{"compound": "Hf2CuNi3Al2", "space_group": "P-4m2", "method": "HISS+SOC", "density of states within about 0.2 eV of the Fermi level [states/eV per atom]": 0.406}
{"compound": "SrSn2Sb2", "space_group": "R-3m", "method": "PBEsol", "lowest optical phonon at the zone centre (negative if imaginary) [cm⁻¹]": 38.33}